DFT results

formula; space group; method; minimum distance from N to its nearest neighbors [angstrom]; maximum distance from N to its first-shell neighbors [angstrom]
ordered Hf0.4Zr0.2Ti0.4N; Cm; DFT-PBE; 2.161; 2.297